Calculated properties

InGaAlP₃ (I4mm, #107) was studied in r2SCAN meta-GGA, where its density of states within about 0.2 eV of the Fermi level equals 0.257 states/eV per atom.